Ni was studied in DFT-r2SCAN, where its calculated VBM–CBM gap equals 0.0 eV. Experimentally, it has a band gap of 0 eV (a metal, no gap).

BaMg5As4 (space group P-3m1) was studied in r2SCAN+rVV10, where its compression modulus equals 55 GPa.

Ga2GeSe (space group I-42d) was studied in AMSET without the carriers' screening of phonons (r2SCAN's bands fitted to HSE06's, with spin-orbit coupling), where its hole mobility at 600 K (AMSET) equals 40 cm2/V·s, its (S²σ)_max for hole doping (AMSET, T = 600 K) equals 45.2 μW/(cm K²), its S (AMSET, p = 10¹⁹ cm⁻³, T = 600 K) equals 445 uV/K, its ZT_max (p-type, T = 600 K, κ_ph assumed) equals 1.14, its AMSET-calculated p-type mobility at 600 K along the axis with the second-highest mobility equals 40 cm2/V·s and its intrinsic hole–polar-phonon scattering rate at 600 K equals 60.6 per ps.

Sn7GeO16 (space group Immm) was studied in DFT-r2SCAN, where its V/N equals 12 Å³/atom.

Cu2CdSiTe2Se2 (space group Fmm2) was studied in r2SCAN+rVV10, where its r2SCAN-BTE κ_l ∥ a at 300 K equals 3.44 W m⁻¹ K⁻¹, its phonon thermal conductivity along b at 300 K from r²SCAN Boltzmann transport calculations equals 3.35 W m⁻¹ K⁻¹, its lattice contribution to the c-axis thermal conductivity at 300 K from Boltzmann transport theory at the r2SCAN level equals 2.79 W m⁻¹ K⁻¹, its Λ at κ_cum/κ_L = 0.5 (r2SCAN phonon BTE, 300 K) equals 98.9 nm, its direction-averaged phonon thermal conductivity of the isotopically pure crystal at 300 K from the Boltzmann transport equation with r2SCAN equals 3.22 W m⁻¹ K⁻¹ and its four-phonon contribution to the total scattering rate of heat-carrying phonons at 300 K (BTE, r2SCAN) equals 17.0 %.

Ba3Ti3O6(BO3)2 (space group P-62m) was studied in DFT-r2SCAN, where its clamped-ion permittivity ε_∞ computed with the r2SCAN functional equals 4.59.

Within r2SCAN+U, In3VO6 (space group Ia-3) is found to have a net spin moment of 0.0 μB/atom.

In4SbAs3 (space group P-43m) was studied in DFT-HSE06, where its calculated VBM–CBM gap equals 0.2 eV.

MgPd2Sn2 (space group Pmmn) was studied in DFT-r2SCAN, where its spectral bandwidth of optical hyperbolicity equals 0.00 eV, its C* equals 11, its color coordinate L* equals 83, its a* (redness/greenness) equals -2, its color coordinate b* equals 11 and its lowest plasma energy E_p over electric-field directions equals 3.95 eV.

TmCrB4 (space group Pbam) was studied in DFT-r2SCAN, where its modulus of elasticity in shear equals 219 GPa and its E-modulus equals 489 GPa.

Within r2SCAN+rVV10, DySF (space group P4/nmm) is found to have a modulus of elasticity in shear of 67 GPa and an E-modulus of 171 GPa.

Within DFT-r2SCAN, Sm4SnS2 (space group Cmcm) is found to have a ρ of 6.96 g/cm3, a ΔE vs. competing phases of 17 meV atom⁻¹ and a D(E_F) of 0.54 per eV per atom.

Within r2SCAN+rVV10, InSbSe2 (space group R-3m) is found to have a ΔH_f of -0.3 eV atom⁻¹.

Within Boltzmann equation in the hybrid HSE06, Na2SO3 (space group P-3) (temperature: 300) is found to have a HSE06-BTE average phonon linewidth normalized by frequency at 300 K of 10.87 %.

Within TASK, MgCd4Se5 (space group I-4) is found to have a calculated offset of the lowest direct gap above the band gap from the TASK meta-GGA of 0.00 eV.

a LiGdTe2(10-17) slab (space group R-3m) was studied in DFT-r2SCAN, where its surface energy γ equals 0.3 J/m2.